First-principles data

Q: What does DFT-PBEsol give for ordered Sn$_{0.5}$Si$_{0.25}$Ge$_{0.25}$ (Imm2)?
A: The volume is 27.7 Å³ per atom.